Computed values

## C2H14N6O6P2Zn [Fdd2]
HSE06 results
calculated energy band gap: 6.70 eV

## CaTiN2 [P4/nmm]
HSE06 results
calculated energy band gap: 1.94 eV